First-principles data

We ran VASP (PBE) on the 1:1:1 Br/CH3/H-terminated Si(111) surface (ε = −2%) and found that its grafting energy is -0.122 eV per site and its χ is 4.22 eV.
When −2.5%-strained Si-face 3C-SiC(111) terminated with H, OLi and SiH3 in a 1:1:1 ratio is calculated with GGA-PBEsol, the grafting energy is -0.611 eV per site.